Formula; Symmetry; Case; Functional; Remark; Electron affinity [eV]
(010)-oriented Ba1 Mg2 S3 surface; No. 71; 12.9 Å thick film; r2SCAN meta-GGA; -; 2.74
(112̄0)-oriented O6 Sn1 V2 surface; No. 162; 4.9 Å thick film; HSE06 hybrid DFT; doubtful: this k-mesh is coarse for a metal; 4.85